formula & space group & theory & bulk modulus [GPa] \\
\hline
rhombohedral V$_3$N$_2$ & #167 & DFT-PBEsol & 304 \\
trigonal Zn$_4$CdMgTe$_6$ & #156 & PET-OMAD-S (machine-learned potential) & 44 \\